First-principles data

Task: estimate the HSE06 result for the point defect Ta$_{\mathrm{i}}$ in Al$_2$MgO$_4$ spinel (No. 227).
Answer: shortest Ta–O separation, defect charge -1 1.87 angstrom and shortest Ta–O separation, defect charge -2 1.98 angstrom

Q: What does r2SCAN give for the point defect Ta$_{\mathrm{i}}$ in hexagonal La$_2$O$_3$ (No. 164)?
A: The shortest Ta–O separation, defect charge 0 is 2.27 angstrom and the shortest Ta–O separation, defect charge -1 is 2.29 angstrom.